Computed values

r²SCAN (VASP, relaxed, spin orbit: False) predicts that indium replacing silicon at site 4 (surrounded by 1 Ti and 4 Si) in atomic plane 2 of sample 19 of an amorphous Ti$_{0.50}$Si$_{0.50}$ contact on silicon has a dopant segregation energy referenced to the bulk of -1.14 eV, a change in n-type Schottky barrier height of 0.316 eV and a ΔV (doped − undoped) of 7.42 Å^3.